formula & space group & theory & mean atomic volume [Å3/atom] \\
\hline
orthorhombic CoFeTi$_{6}$ & Amm2, no. 38 & r²SCAN & 15.5 \\
monoclinic ZrPuRb$_{2}$Se$_{4}$ & P2/m, no. 10 & r²SCAN+rVV10 & 29.2 \\
monoclinic Au$_{5}$Ag$_{2}$Sr$_{4}$ & P2/m, no. 10 & r²SCAN & 26.5 \\
orthorhombic Al$_{2}$PdTi$_{3}$ & Cmmm, no. 65 & r²SCAN & 15.9 \\